DFT results

Al3Sc in Pm-3m, randomly distributed Al vacancies, 16% of Al sites, equivalent to 12.0 per 100 total lattice sites | DFT-PBEsol | shortest distance from Sc to the nearest Sc 3.61 Å | shortest distance from Sc to the nearest Al 2.78 Å | shortest distance from Al to the nearest Al 2.75 Å